[r2SCAN] AuGaSb (P-1): mean Bader basin volume (Au) = 23.9 Å³, mean Bader basin volume (Ga) = 17.9 Å³, mean Bader basin volume (Sb) = 26.2 Å³
[r2SCAN] ordered SrIn1.5Ga0.5 (No. 8): mean Bader basin volume (Sr) = 21.4 Å³, mean Bader basin volume (In) = 32.9 Å³, mean Bader basin volume (Ga) = 28.4 Å³
[r2SCAN] Ga3La2Ru2 (No. 2): absorption of a small sphere in water (400 to 700 nm) = 14 μm²/μm³, absorption of a small sphere in water (700 to 1350 nm) = 4.6 μm²/μm³
[r2SCAN+rVV10] S3Se2Sn6Te (No. 12): reflectance (450 nm) = 51 %, reflectance (550 nm) = 54 %, reflectance (633 nm) = 54 %, reflectance (650 nm) = 53 %